DFT results

Cd2MnS3 (space group Cm, no. 8) / r2SCAN meta-GGA / distance to the next valence band of its spin: 0.01 eV
BaV3O8 (space group P21/m, no. 11) / r2SCAN+U / distance to the next valence band of its spin: 0.00 eV
Na6VBr6Cl2 (space group Fm-3m, no. 225) / r2SCAN+U+rVV10 / distance to the next valence band of its spin: 0.00 eV
Mo5O14 (space group P-1) / r2SCAN+U / distance to the next valence band of its spin: 0.00 eV